When a Ga atom (bonded to 3 I, and to O of the surface) of intact adsorbed GaI3 on SiO₂(101) (α-cristobalite, single SiOH: 4.9 nm⁻²) (coverage 0.61 per nm²) is calculated with PBEsol ΔSCF on r²SCAN+rVV10 geometries (remark: not checked against measurements), the Ga 2p3/2 core-level shift with respect to Ga bound to 3 I atoms in gaseous GaI₃ is -1.00 eV. When a single Pt-for-Ru substitution in the uppermost atomic plane of Ru(101̄1) is calculated with RPBE on rescaled rev-vdW-DF2 geometries (remark: the same calculation in rev-vdW-DF2 missed its lab check on pure metals), the E_f(Pt_Ru) with respect to solid Pt and Ru is -0.84 eV and the segregation energy E_seg with respect to the same type of site at a depth of 4.4 Å (negative if this site is favoured) is -0.82 eV. When an O atom (bonded to 1 In and 3 Ga; 2.77 Å from the defect) at an O vacancy holding two H (charge 0; as two H on metals; the missing O was bonded to 3 Ga and 1 Zn; nearest metals Ga at 1.7 Å, Ga at 2.0 Å, Ga at 2.4 Å, Zn at 2.7 Å and Ga at 3.5 Å) in a-In–Ga–Zn–O with cation ratio In:Ga:Zn = 1:4:1 is calculated with r2SCAN meta-GGA (remark: such values missed their lab check; a learned potential made the glass), the nuclear quadrupole coupling constant C_Q of ¹⁷O is 3.38 MHz and the EFG tensor asymmetry is 0.69. We ran detailed balance with unit sticking on r²SCAN+rVV10//rev-vdW-DF2 on CH3OH adsorbed on Al-terminated Ni2Al3(10-11) (remark: the same calculation in rev-vdW-DF2 missed its lab check on binding energies) and found that its log10(kd/s⁻¹) for desorption at 200 °C is 5.8, its log10(kd/s⁻¹) for desorption at 300 °C is 7.5 and its log10(kd/s⁻¹) for desorption at 400 °C is 8.7. We ran r²SCAN+rVV10 on acetylacetone (enol) adsorbed on AlN(0001), with three F for every four top Al atoms (coverage 1.00 per nm², intact) (remark: not checked against measurements; the slab has an unscreened polarization field; a bond of the surface opens) and found that its adsorbate binding energy Eb (more negative = stronger binding) is -4.04 eV. We ran DFT (PBEsol) on the band of the W-F stretch of F bonded to Mo and W (mixed with the antisymmetric Mo-F stretch of F bonded to Mo and W; 3 modes per cell) at the reacting site after the step MoF6 → MoF5* + F* on bare W(110) (1.1 nm² cell) (remark: the product may have lower forms) and found that its bond length averaged over the stretching bonds is 2.119 Å. We ran transition-state theory with Eckart tunneling on PBE0-D3(BJ)//ωB97X-D3(BJ) on the gas-phase protolysis Rh(EtCp)(chd) + PH3 → Rh(PH2)(chd) + EtCpH (EtCpH: 1-ethylcyclopentadiene, chd: 1,3-cyclohexadiene) (remark: the same calculation in ωB97M-V missed its lab check on rates) and found that its common logarithm of the high-pressure limiting rate coefficient in cm³ molecule⁻¹ s⁻¹ at 100 °C is -29.7, its common logarithm of the high-pressure limiting rate coefficient in cm³ molecule⁻¹ s⁻¹ at 200 °C is -25.0, its common logarithm of the high-pressure limiting rate coefficient in cm³ molecule⁻¹ s⁻¹ at 300 °C is -22.7 and its common logarithm of the high-pressure limiting rate coefficient in cm³ molecule⁻¹ s⁻¹ at 400 °C is -21.3. We ran HSE06+rVV10 on r²SCAN+rVV10 geometries on one Zr atom on free-standing monolayer 1H-MoTe2 with two Te vacancies, one in each face and as close as they can be (where it lands, in a periodic sheet of 61 atoms) and found that its E_HOMO − E_vac (atom side) is -4.96 eV and its LUMO energy referenced to vacuum at the atom-bearing face is -3.69 eV. When O vacancy near the amorphous La₂O₃/amorphous SiO₂ interface (2.4 Å into the amorphous La2O3 from interface 1, total charge 0, reaction: the O vacancy + H2 → 2 H on its cations) is calculated with r2SCAN meta-GGA (remark: one path at one site in one model; a lower spin state wasn't relaxed; not checked against measurements), the energy of the final state with respect to the neutral site plus free H₂ is -1.52 eV. We ran HSE06 (partly with r²SCAN force constants) + T-matrix and Boltzmann transport on an O-for-Ge substitution in zinc-blende GeSi [F4̄3m, #216] (ordered model, charge -1, 1 unpaired electron, O relaxed off the site, like an interstitial beside a vacancy, no free-carrier scattering, 1e20 defects/cm³) (remark: the same calculation in r2SCAN missed its lab check on dopants that give free carriers; leaves out scattering by the defect's spin or reorientation; from a small supercell, whose images affect the defect strongly; the real, disordered material conducts heat much less well) and found that its lattice thermal conductivity reduction at 300 K is 74 % and its extra thermal resistivity at T = 300 K is 22 m K/kW. When the etch step Cl2(g) → Cl (on 1 La) + Cl (on 2 La and 1 O) (Cl2 breaking its Cl-Cl bond) on clean La₂O₃(0001) (hexagonal polymorph) (1.20 nm² cell) is calculated with r²SCAN+rVV10 (remark: the molecule's bond ends only stretched, and its full parting wasn't followed), the ZPE correction to ΔE_rxn (product relative to separated reactants) is 0.04 eV. When Cl-doped amorphous Ga-Zn-O (one Cl_O, Ga:Zn = 1:2) (charge +1, as a chloride ion, with Cl bonded to Ga at 2.28 Å, Ga at 2.44 Å, Zn at 2.71 Å) is calculated with r2SCAN meta-GGA (remark: a learned potential made the glass), the highest harmonic vibrational frequency of the defect atoms (host fixed) is 311 cm-1 and the Bader charge on that Cl atom is -0.66 e. We ran transition-state theory on rev-vdW-DF2//r²SCAN+rVV10 on the reaction NH2* + H2O → OH* + NH3 (surface group's replacement) on amorphous Si2N2O with 1.7 NH2, 3.4 OH and 3.4 NH per nm² (1.18 nm² cell) (remark: not checked against measurements; its edge-sharing tetrahedra may be unusually reactive; one patch of a glass that a learned potential made) and found that its log10 of the reaction rate per free site (s⁻¹) from the gas phase at 1 Torr and 100 °C is -2.8, its log10 of the reaction rate per free site (s⁻¹) from the gas phase at 1 Torr and 200 °C is -1.9, its log10 of the reaction rate per free site (s⁻¹) from the gas phase at 1 Torr and 300 °C is -1.3, its log10 of the reaction rate per free site (s⁻¹) from the gas phase at 1 Torr and 400 °C is -0.9, its log_10 k(100 °C) for barrier crossing by the adsorbed reactant (k in s⁻¹) is -1.6 and its log_10 k(200 °C) for barrier crossing by the adsorbed reactant (k in s⁻¹) is 1.4. We ran LAK on r²SCAN geometries on an O atom (bonded to 3 In at 2.02 to 2.11 Å) in amorphous In-Ga-Zn oxide (In:Ga:Zn = 10:1:1) (defect-free, quenched sample 5) (remark: such values missed their lab check; a learned potential made the glass) and found that its nuclear quadrupole coupling constant C_Q of ¹⁷O is 4.60 MHz. We ran ωB97M-V/C-PCM//B3LYP-D4 on the aqueous oxidation of the Si-Ge bond of Si(GeH3)3-GeH3 (a cluster model of SiGe) by H2O2 with HF (3 further explicit waters, etchant at 1 mol/L, its parts already together, one-step oxidation) (remark: this method missed its lab check; ωB97M-V's barriers for Ge and SiGe are far above those from measured etch rates) and found that its ΔG‡(25 °C, largest rise from reactants or any earlier minimum) is 156.3 kJ mol⁻¹ and its log₁₀(k_TST/s⁻¹) per bond (25 °C, [preassociated etchant] = 1 M) is -14.6. When HCOOH* → HCO* + OH* on CH₂CHCH₂-precovered Mo(110) (2.7 CH₂CHCH₂/nm²) (1.12 nm² cell) is calculated with r²SCAN+rVV10//rev-vdW-DF2 (remark: not checked against measurements), the reaction energy E_rxn, non-interacting separate adsorbates is -1.62 eV. When an ordered monolayer of the phosphonic acid C6H2F5O3P (R-PO(OH)2 → RPO3H* + ½ H2, R = pentafluorophenyl) on clean aluminum (111) surface is calculated with BEEF-vdW on rev-vdW-DF2 geometries (remark: not checked against measurements; a thicker slab binds a little more weakly; a small difference, which magnifies errors), the reaction energy per additional molecule as coverage goes from 2.90 to 3.63 nm⁻² (negative if favourable) is -2.8 eV and the reaction energy per additional molecule as coverage goes from 3.63 to 4.15 nm⁻² (negative if favourable) is -1.6 eV. We ran PBE0-D3(BJ)//ωB97X-D3(BJ) on the gas-phase ligand exchange WBr5 + GeH4 → WHBr4 + GeH3Br (remark: not checked against measurements; strong spin-orbit coupling is left out) and found that its enthalpic barrier at 298 K from infinitely separated reactants along the doublet reaction path is 54.2 kJ mol⁻¹. When an O atom (bonded to 1 Ga and 3 Zn; 3.53 Å from the defect) at an O vacancy with one H 2.4 Å away (charge -1; as H on metal; the missing O was bonded to 3 Ga; the metals nearest to the vacant site are Ga at 1.4 Å, Zn at 2.0 Å, Ga at 2.3 Å, Zn at 3.0 Å and Ga at 3.2 Å) in a-In–Ga–Zn–O with cation ratio In:Ga:Zn = 1:2:1 is calculated with HSE06 on r²SCAN geometries (remark: such values missed their lab check; a learned potential made the glass; metals trap two of the electrons, and in HSE06 such forms are almost never as stable as charge +1), the nuclear quadrupole coupling constant C_Q of ¹⁷O is -2.27 MHz. We ran one-shot HSE06 on r²SCAN+rVV10 orbitals and geometries on a polar o-phase (Pca21) ZrO₂ (101) film with 6 layers of metal ions and vacuum on both sides (polar axis c, 1×2 cell, with 1 × (O²⁻ added on the positive face and O²⁻ taken off on the negative face) per 74 Å² cell) (remark: not checked against measurements; the bare film is only metastable) and found that its reaction energy ΔEr for placing charges on the bare slab's two surfaces (per pair, exothermic if negative) is -0.922 eV and its ionisation energy minus that of the adsorbate-free film (taken from the bulk valence band edge, mean of both sides) is 0.14 eV. When a Ti atom (bonded to 4 Cl, and to O of the surface) of intact adsorbed TiCl4 on F-terminated monoclinic HfO₂(001) (7.6 bridging F/nm²) (coverage 0.95 per nm²) is calculated with PBEsol ΔSCF on r²SCAN+rVV10 geometries (remark: not checked against measurements; one of several forms of this termination; the surface is metastable, as it has a lower form; less sure, as electrons probably drifted into a level that the hole pulls down; less sure for a transition metal in a compound), the Ti 2p3/2 core-level shift with respect to Ti bound to 4 Cl atoms in gaseous TiCl₄ is -1.02 eV. We ran r²SCAN+rVV10//rev-vdW-DF2 on CH₂C(C)O adsorbed on the Al/Ru termination of RuAl(110) (remark: the same calculation in rev-vdW-DF2 missed its lab check; the slab's lower magnetic state isn't used) and found that its formation energy E_f with respect to gaseous CH₄, H₂O and H₂ is 3.56 eV. We ran r²SCAN+rVV10 on the removal of one surface atom as NO(g) on clean (100) surface of cubic TaN after uptake of 7.8 O atoms/nm² (0.77 nm² cell) (remark: not checked against measurements; a rebuilt layer, which a real surface needn't reach; an upper bound; r2SCAN+rVV10's magnetism here may be an artefact; the starting surface has a lower form) and found that its E_rem, lowest value among the sites found, any ligands sourced from the surface is 9.53 eV. We ran HSE06 hybrid DFT on a Ti-for-Si substitution complexed with a Si monovacancy in 4H-carborundum [P6₃mc, #186] (on the hexagonal site of Si and the quasi-cubic site of Si, net spin 3 μB at charge -1 and 2 μB at charge -2) (remark: the same atoms are lower as another defect; the spin is unsure; such energies were too low in their lab check) and found that its Eem for electron capture at q = -1 (vertical, if radiative) is 0.71 eV, its vertical absorption energy for exciting an electron from the defect at charge -2 to the conduction band is 1.34 eV, its photon energy of vertical emission on hole capture at charge -2, if radiative is 1.80 eV and its vertical photoionization energy for hole emission from charge state -1 is 2.43 eV. When the solution-phase Si-Si bond oxidation of Si(SiH₃)F₂-SiH₃ (Si cluster model, oxidizer: H₂O₂, solvent: water) (no further explicit waters, etchant at 1 mol/L, one-step oxidation) is calculated with ωB97M-V/SMD//B3LYP-D4 (remark: this method missed its lab check), the ΔGRC relative to isolated reactants (T = 25 °C) is 23.7 kJ mol⁻¹ and the G_rel of the product complex (25 °C, reference: infinitely separated reactants) is -536.7 kJ mol⁻¹. We ran RPBE on r²SCAN geometries on Pd migration by the vacancy mechanism in MoP [P-6m2] (on P's site, paired with a vacancy of P) (remark: the same calculation in r2SCAN missed its lab check) and found that its extrinsic diffusion activation energy (fixed vacancy concentration) is 1.56 eV. We ran r²SCAN+rVV10//rev-vdW-DF2 on NO adsorbate on Rh(111) with a preadsorbed Me-amd density of 2.5 nm⁻² (1.57 nm² cell, Me-amd: N,N'-dimethylacetamidinate) (remark: the same calculation in rev-vdW-DF2 missed its lab check on clean surfaces; the slab's lower magnetic state isn't used; the clean surface's cell may differ in width) and found that its coverage-induced change in adsorption energy from the clean surface (positive if weaker) is -0.24 eV. When the etch step (*N)2(*NH)Si(OCH3) + H2O(g) → (*N)2(*NH)Si(OH) + CH3OH(g) (H2O replacing OCH3) on (0001) surface of β-Si₃N₄ terminated by NH₂ (6.0 nm⁻²) and NH (6.0 nm⁻²) (1.50 nm² cell) is calculated with r²SCAN+rVV10 (remark: charges from the smooth valence density), the transition-state Bader charge q of the reacting silicon atom is 3.06 e and the transition-state Bader charge q of the reacting hydrogen atom is 0.65 e. When the ligand transfer F* + BBr3 → Br* + BFBr2, which hands Br to a top Hf atom (originally bonded to 6 F) on amorphous-state HfF₄ (1.39 nm² cell) is calculated with r²SCAN+rVV10 (remark: not checked against measurements; one site of one small amorphous model), the reactant adsorption energy before reaction (negative means binding) is -0.72 eV, the reaction energy at infinite separation of both reactants and products is -0.47 eV, the reaction energy to the adsorbed products, referenced to the separated reactants, excluding desorption is -0.77 eV and the desorption energy of the product molecule is 0.30 eV. We ran PBEsol on r²SCAN geometries on vacancy-mediated migration of Ge in trigonal tungsten hemicarbide (W₂C) [P3̄1m, #162] (on W's site, paired with a vacancy of W) (remark: not checked against measurements; activation energies built on it missed their lab check) and found that its migration energy along [001] is 3.16 eV, its upper bound on the 3D migration barrier is 3.68 eV and its energy of the highest solute–vacancy exchange transition state above the lowest-energy solute–vacancy pair is 3.02 eV. When Cr on Hf's site in HfZrO4 [Pc] (net spin 1 μB at charge +1 and 2 μB at charge 0) is calculated with HISS (remark: such values missed their lab check), the E_rel (q = +1, from the q = 0 geometry) is 1.15 eV, the Huang–Rhys factor for lattice relaxation after the charge-state change 0 → +1, evaluated in charge state +1 is 31, the ħΩ (charge +1, +1/0 configuration coordinate) is 31 meV, the E_rel (q = 0, from the q = +1 geometry) is 1.47 eV, the Huang–Rhys factor for lattice relaxation after the charge-state change +1 → 0, evaluated in charge state 0 is 44 and the ħΩ (charge 0, +1/0 configuration coordinate) is 29 meV. We ran DFT (PBEsol) on Sb substituting for Si at the coincidence NiSi₂–TiN interface (Si-terminated NiSi₂(111), Ti-terminated TiN(111)) (one solute atom per 0.88 nm², matched at 7:12 surface cells, rotated by 10.9°, TiN strained by -2.8% and -2.8%) (remark: not checked against measurements; an idealized interface, with no sites tried inside the TiN) and found that its segregation energy at the most stable site, relative to a substitutional site in bulk NiSi₂ (negative = favorable segregation) is -0.96 eV.